Computed values

- near-interface N_O in an a-HfO2/a-InGa3Zn2O8 stack, layer: amorphous InGa3Zn2O8, distance from interface 1: 0.1 Å, bonded atoms: 2 Hf + 1 In: HSE06 (remark: one site in one model) net spin moment (charge state +2) 1 μB, length of the N atom's shortest bond, to O (charge state +2) 1.319 Å, intrinsic atomic orbital (IAO) charge of the N atom (charge state +2) -0.32 e, largest Hirshfeld spin of one atom, on N (charge state +2) 0.62 μB
- nitrogen vacancy near the interface between hexagonal BN and monolayer WSe2, 1.9 Å into the h-BN from interface 1, at a site bonded to 3 B: HSE06+D3(BJ) (remark: one site in one model) net spin moment (charge state +1) 0.00 μB, shortest distance across the vacancy, B-B (charge state +1) 2.46 Å
- H interstitial defect near the SiO2–GaN(1-100) interface, 4.6 Å inside a-SiO2 from interface 1, coordinated by 1 O (q = +1) or 1 Si (q = -1): HSE06 (remark: one site in one model; its depth differs with its charge) net spin moment (charge state +1) 0.00 μB, length of the H atom's shortest bond, to O (charge state +1) 1.056 Å, intrinsic atomic orbital (IAO) charge of the H atom (charge state +1) 0.40 e
- interstitial H in the SiO2/Si(001) interface region, interface 1, 1.2 Å deep in Si, 2 bonded Si neighbours when charged +1, 1 when charged -1: HSE06 (remark: one site in one model) net spin moment (charge state 0) 1 μB, length of the H atom's shortest bond, to Si (charge state 0) 1.494 Å, intrinsic atomic orbital (IAO) charge of the H atom (charge state 0) -0.17 e, largest Hirshfeld spin of one atom, on Si (charge state 0) 0.46 μB
- V_O–2H complex near the Al2O3/cation-terminated In0.5Ga0.5As(001) interface, 0.1 Å below interface 1 on the In0.5Ga0.5As side, top Al2O3/cation-terminated In0.5Ga0.5As(001) interface: HSE06 (remark: one site in one model; the passivant doesn't stay bonded at the defect) net spin moment (charge state +4) 0.00 μB
- N on O's site near the interface of SiO2 on Si3N4, 0.3 Å into the amorphous Si3N4 from interface 2, at a site bonded to 2 Si: HSE06 (remark: one site in one model) net spin moment (charge state -1) 0.00 μB, length of the N atom's shortest bond, to Si (charge state -1) 1.604 Å, intrinsic atomic orbital (IAO) charge of the N atom (charge state -1) -1.25 e
- O interstitial near the amorphous HfO2/amorphous Al2O3 interface, 0.9 Å into the amorphous HfO2 from interface 1, bonded to 1 Hf + 1 O at charge +2, bonded to 2 Al + 1 Hf at charge -2: HSE06 (remark: one site in one model; its depth differs with its charge) net spin moment (charge state -2) 0.00 μB, length of the O atom's shortest bond, to Al (charge state -2) 1.791 Å, intrinsic atomic orbital (IAO) charge of the O atom (charge state -2) -0.88 e
- near-interface Zn_Hf in an a-HfO2/a-In3GaZn2O8 stack, z = 0.9 Å into a-HfO2 (z = 0 at interface 2), bonding neighbors: 8 O: HSE06 (remark: one site in one model) net spin moment (charge state -1) 1 μB, length of the Zn atom's shortest bond, to O (charge state -1) 1.968 Å, intrinsic atomic orbital (IAO) charge of the Zn atom (charge state -1) 1.52 e, largest Hirshfeld spin of one atom, on O (charge state -1) 0.76 μB
- near-interface N_O in an a-Al2O3/a-InGaZnO4 stack, z = 2.6 Å into a-Al2O3 (z = 0 at interface 2), bonding neighbors: 2 Al: HSE06 (remark: one site in one model) net spin moment (charge state -1) 0.00 μB, length of the N atom's shortest bond, to Al (charge state -1) 1.784 Å, intrinsic atomic orbital (IAO) charge of the N atom (charge state -1) -1.16 e
- missing O atom with N added, near the boundary of amorphous HfO2 on amorphous SiO2, depth in a-HfO2 = 2.7 Å, relative to interface 1: HSE06 (remark: one site in one model) net spin moment (charge state 0) 1 μB, length of the N atom's shortest bond, to Hf (charge state 0) 2.128 Å, intrinsic atomic orbital (IAO) charge of the N atom (charge state 0) -0.71 e, largest Hirshfeld spin of one atom, on N (charge state 0) 0.72 μB
- a Ge vacancy near the interface of GeO2 on Ge(001), 7.9 Å into the Ge from interface 1, at a site bonded to 4 Ge: HSE06 (remark: one site in one model) net spin moment (charge state -2) 0.00 μB, shortest distance across the vacancy, Ge-Ge (charge state -2) 3.14 Å
- missing O atom with F added, near the boundary of amorphous La2O3 on amorphous SiO2, depth in a-La2O3 = 3.1 Å, relative to interface 1: HSE06 (remark: one site in one model) net spin moment (charge state -1) 0.00 μB, length of the F atom's shortest bond, to La (charge state -1) 2.363 Å, intrinsic atomic orbital (IAO) charge of the F atom (charge state -1) -0.49 e, largest Hirshfeld spin of one atom, on La (charge state -1) 0.12 μB
- interstitial silver impurity in amorphous hydrogenated silicon-rich nitride (SiN:H, 13% H), net charge 0, mean of the cells: r2SCAN (remark: the glass is a bond-switching model) net spin moment (at the transition state of migration) 1 μB, distance from Ag to its nearest atom (at the transition state of migration) 2.06 Å, strain energy of the glass (at the transition state of migration) 2.13 eV
- interstitial H near the interface of HfSiO4 on Si(001), 0.6 Å into the Si from interface 1, the upper (001) face of Si against HfSiO4, bonded to 1 O at charge +1, bonded to 2 Hf at charge -1: HSE06 (remark: one site in one model; its depth differs with its charge) net spin moment (charge state +1) 0.00 μB, length of the H atom's shortest bond, to O (charge state +1) 0.969 Å, intrinsic atomic orbital (IAO) charge of the H atom (charge state +1) 0.41 e
- Ga vacancy near the interface between Al2SiO5 and GaN(0001), 6.1 Å deep in GaN from interface 1, the Ga-polar (0001) face of GaN in contact with Al2SiO5, 4-fold N coordinated: HSE06 (remark: one site in one model; a broken-symmetry spin state) net spin moment (charge state +1) 0.00 μB, shortest distance across the vacancy, N-N (charge state +1) 3.56 Å, largest Hirshfeld spin of one atom, on N (charge state +1) 0.76 μB
- an As vacancy near the interface of Al2O3 on As-terminated GaAs(001), 6.5 Å into the GaAs from interface 1, the upper As-terminated (001) face of GaAs against Al2O3, at a site bonded to 4 Ga: HSE06 (remark: one site in one model) net spin moment (charge state -1) 0.00 μB, shortest distance across the vacancy, Ga-Ga (charge state -1) 2.62 Å
- O vacancy near the interface of SiO2 on polar Al0.25Ga0.75N surfaces, 1.0 Å into amorphous SiO2 from interface 1 (metal-polar Al0.25Ga0.75N(0001)/SiO2), site bonded to 1 Al and 1 Si: HSE06 (remark: one site in one model) net spin moment (charge state -2) 0.00 μB, shortest distance across the vacancy, Si-Al (charge state -2) 2.59 Å
- substitutional Si on the C site near the interface of nitrided SiO2 on 4H-SiC(11-20), on the 4H-SiC side, 2.1 Å from interface 2, site with 4 Si nearest neighbors: HSE06 (remark: one site in one model) net spin moment (charge state +2) 0.00 μB, length of the Si atom's shortest bond, to O (charge state +2) 1.979 Å, intrinsic atomic orbital (IAO) charge of the Si atom (charge state +2) 0.19 e
- C on Ga's site with added H near the interface of Si3N4 on the polar faces of GaN, 0.5 Å into the GaN from interface 1, the Ga face, (0001), of GaN against Si3N4: HSE06 (remark: one site in one model) net spin moment (charge state +2) 0.00 μB
- Ge dangling bond (backed by two Si and one Ge) with N in place of the Ge near the interface of SiO2 on relaxed Si0.5Ge0.5(001), located in Si0.5Ge0.5, interface 1 at a distance of 1.4 Å: HSE06 (remark: one site in one model) net spin moment (charge state -2) 0.00 μB, length of the N atom's shortest bond, to Si (charge state -2) 1.659 Å, intrinsic atomic orbital (IAO) charge of the N atom (charge state -2) -1.09 e
- one fluorine atom on suspended monolayer 1H-WS2 with a single top-side sulfur vacancy, at the penetration transition state: r2SCAN+rVV10 (remark: bonds of the sheet break open) net spin moment 1 μB
- V_O + NH near the interface of a-SiO2 on a-InGaZnO4 (model no. 2), depth in a-InGaZnO4 = 0.5 Å, relative to interface 1: HSE06 (remark: one site in one model; the passivant doesn't stay bonded at the defect) net spin moment (charge state +6) 0.00 μB
- H interstitial near the o-Hf0.5Zr0.5O2(100)/a-Al2O3 interface, depth of 1.4 Å in amorphous Al2O3 from interface 1, 1 O neighbor(s) in charge state +1, 1 Hf and 1 Zr neighbor(s) in charge state -1: HSE06 (remark: one site in one model; its depth differs with its charge) net spin moment (charge state +1) 0.00 μB, length of the H atom's shortest bond, to O (charge state +1) 0.988 Å, intrinsic atomic orbital (IAO) charge of the H atom (charge state +1) 0.39 e
- oxygen vacancy near the Si2N2O/Si(001) interface, z = 4.0 Å into a-Si2N2O (z = 0 at interface 1), bonding neighbors: 2 Si: HSE06 (remark: one site in one model) net spin moment (charge state 0) 0.00 μB, shortest distance across the vacancy, Si-Si (charge state 0) 2.55 Å